According to GGA-PBE, NbWMoSi₆ [Imm2] (under 2 GPa) has a calculated bandgap energy of 0.00 eV.